inverse weberite MnGaF₅·2H₂O by r2SCAN+U → total magnetic moment per atom 0.0 μ_B/atom
Hf₆ZnC₄ in Cmcm by r2SCAN → average volume per atom 14 Å3/atom
Rb3PaPu3S8 in R-3m by r2SCAN+rVV10 → in-plane (ab) hole effective mass 17 m_0, hole eff. mass (c direction) 46 m_0
EuB4O7 in Pmn21 by r2SCAN+U → mean Eu spin magnetic moment including the spin polarization it induces 7 Bohr magnetons